DFT results

chromium americium sulfide (CrAmS₃) (space group Pnma) / r2SCAN / occupation n_3d per Cr atom 4.7 / barycentre of the filled part of the Cr 3d band referenced to the Fermi energy -2.31 eV / occupation n_6d per Am atom 1.9 / occupation n_5f per Am atom 6.5 / barycentre of the filled part of the Am 5f band referenced to the Fermi energy -0.68 eV / occupation n_3p per S atom 4.5
Cr2NiIr (space group P4/mmm) / r2SCAN / occupation n_3d per Cr atom 5.0 / barycentre of the filled part of the Cr 3d band referenced to the Fermi energy -2.10 eV / occupation n_3d per Ni atom 8.7 / barycentre of the filled part of the Ni 3d band referenced to the Fermi energy -2.12 eV / occupation n_5d per Ir atom 8.0 / barycentre of the filled part of the Ir 5d band referenced to the Fermi energy -3.33 eV
Ag₄In₅Ga intermetallic (space group C2/m) / r2SCAN / occupation n_4d per Ag atom 9.8 / barycentre of the filled part of the Ag 4d band referenced to the Fermi energy -5.22 eV / occupation n_5s per In atom 1.3 / barycentre of the filled part of the In 5s band referenced to the Fermi energy -4.97 eV / occupation n_5p per In atom 2.0 / barycentre of the filled part of the In 5p band referenced to the Fermi energy -3.48 eV
LiEuBr4 (space group I41/a) / r2SCAN+rVV10 / occupation n_5d per Eu atom 1.6 / occupation n_4f per Eu atom 6.4 / barycentre of the filled part of the Eu 4f band referenced to the Fermi energy -0.96 eV / occupation n_4p per Br atom 5.4 / barycentre of the filled part of the Br 4p band referenced to the Fermi energy -1.59 eV
Mn2TaTe6 (space group C2/m) / r2SCAN+rVV10 / occupation n_3d per Mn atom 5.5 / barycentre of the filled part of the Mn 3d band referenced to the Fermi energy -3.48 eV / occupation n_5d per Ta atom 3.9 / barycentre of the filled part of the Ta 5d band referenced to the Fermi energy -2.98 eV / occupation n_5s per Te atom 1.9 / barycentre of the filled part of the Te 5s band referenced to the Fermi energy -11.40 eV
Ag6AsCl12 (space group R-3) / r2SCAN+rVV10 / occupation n_4d per Ag atom 9.7 / barycentre of the filled part of the Ag 4d band referenced to the Fermi energy -2.82 eV / occupation n_4s per As atom 1.9 / barycentre of the filled part of the As 4s band referenced to the Fermi energy -9.65 eV / occupation n_4p per As atom 2.2 / occupation n_3p per Cl atom 5.5
CrFeB2 (space group Amm2) / r2SCAN / occupation n_3d per Cr atom 5.2 / barycentre of the filled part of the Cr 3d band referenced to the Fermi energy -2.88 eV / occupation n_3d per Fe atom 6.7 / barycentre of the filled part of the Fe 3d band referenced to the Fermi energy -3.16 eV / occupation n_2p per B atom 2.6 / barycentre of the filled part of the B 2p band referenced to the Fermi energy -5.53 eV
lutetium bismuth cadmium oxide (LuBiCd₂O₆) (space group R3̄) / r2SCAN / occupation n_6p per Bi atom 1.1 / barycentre of the filled part of the Bi 6p band referenced to the valence band edge Ev -3.75 eV / occupation n_4d per Cd atom 9.9 / barycentre of the filled part of the Cd 4d band referenced to the valence band edge Ev -6.30 eV / occupation n_2p per O atom 5.1 / barycentre of the filled part of the O 2p band referenced to the valence band edge Ev -1.73 eV
AgW₂O₂F₉ (space group P2/c) / r2SCAN+rVV10 / occupation n_2p per F atom 5.5 / barycentre of the filled part of the F 2p band referenced to the valence band edge Ev -3.87 eV
ScAg₂Ga intermetallic (space group F4̄3m) / r2SCAN / occupation n_3d per Sc atom 2.0 / barycentre of the filled part of the Sc 3d band referenced to the Fermi energy -1.91 eV / occupation n_4d per Ag atom 9.8 / barycentre of the filled part of the Ag 4d band referenced to the Fermi energy -5.12 eV / occupation n_4s per Ga atom 1.4 / barycentre of the filled part of the Ga 4s band referenced to the Fermi energy -6.43 eV
Sr₂Au intermetallic (space group Pnnm) / r2SCAN / occupation n_5d per Au atom 9.9 / barycentre of the filled part of the Au 5d band referenced to the Fermi energy -4.93 eV
Ba3(BO3)2 (space group R-3c) / r2SCAN / occupation n_5p per Ba atom 5.9 / barycentre of the filled part of the Ba 5p band referenced to the valence band edge Ev -10.40 eV / occupation n_2p per B atom 1.0 / barycentre of the filled part of the B 2p band referenced to the valence band edge Ev -3.43 eV / occupation n_2p per O atom 5.2 / barycentre of the filled part of the O 2p band referenced to the valence band edge Ev -1.85 eV